First-principles data

formula  space group  method  result
NbNiPd intermetallic  No. 63  DFT (r2SCAN)  C11 285 GPa; C12 182 GPa; C13 147 GPa; C22 329 GPa; C23 141 GPa; C33 373 GPa
Rb3Ag2Br7 (rubidium silver bromide)  No. 139  r2SCAN+rVV10  reflectivity (450 nm) 1 %; reflectivity (550 nm) 5 %; reflectivity (633 nm) 19 %; reflectivity (650 nm) 26 %